Computed values

According to DFT (r2SCAN), Ti2CoIr2AgAl2 [P-4m2] has an absolute value of the nuclear quadrupole coupling constant of cobalt of 3.18 MHz, a highest Co NQR frequency of 0.682 MHz, an EFG tensor eigenvalue Vzz for Ag of 1.25 ×10²¹ V/m², a ηQ(Ag) of 0.00, an EFG tensor eigenvalue Vzz for Al of 0.10 ×10²¹ V/m² and a ηQ(Al) of 0.88.

According to DFT (r2SCAN), La2PdZn [P2_1/m] has a Zn 3d PDOS per atom integrated over occupied states of 9.9 and a DOS-weighted average of E − EF over occupied Zn 3d states of -7.35 eV.

At the r2SCAN+U level, Ca2NbMoO6 [C2/m] shows a NN Nb–O separation of 1.98 Å, a NN Mo–O separation of 2.09 Å and a NN Ca–O separation of 2.32 Å.

At the r2SCAN+U level, LaVO3 (lanthanum vanadite) [Imma] shows an avg. Bader vol. (La) of 17.5 Å^3, an avg. Bader vol. (V) of 7.5 Å^3 and an avg. Bader vol. (O) of 11.8 Å^3.